When the (20-1) surface of CaSb2F8 (space group C2/m) (ending in F over F, from the bulk band edges) is calculated with HSE06, the electron affinity is 1.16 eV.
When the (023) surface of karrooite (MgTi2O5) (space group Cmcm) (ending in O over O and O, from the bulk band edges) is calculated with r²SCAN, the electron affinity is 4.22 eV.
We ran r2SCAN+rVV10 on stibnite Sb$_{2}$S$_{3}$(201) (outermost layer S, subsurface 2 Sb, from the bulk band edges) and found that its electron affinity is 4.11 eV.
We ran HSE06 on α′H-Ca$_{2}$SiO$_{4}$(010) (outermost layer a half layer of Ca, subsurface O, from the bulk band edges) and found that its electron affinity is -0.22 eV.
We ran HSE06 on the (100) surface of Sr2CuF6 (space group Cmce) (ending in half a plane of Cu over 2 F, from the bulk band edges) and found that its electron affinity is 3.89 eV.
When HfGe$_{2}$F$_{8}$(001) (space group C2/m) (outermost layer Ge, subsurface F, from the bulk band edges) is calculated with HSE06, the electron affinity is 1.72 eV.
When AlNiLa$_{3}$S$_{7}$(10$\bar{1}$0) (space group P6$_{3}$) (outermost layer a half layer of Ni, subsurface S, from the bulk band edges) is calculated with r²SCAN, the electron affinity is 3.93 eV.
When the (100) surface of BaSrTi2O6 (space group P4/mmm) (ending in Ti2O4 over BaSrO2, from the bulk band edges) is calculated with HSE06, the electron affinity is 4.22 eV.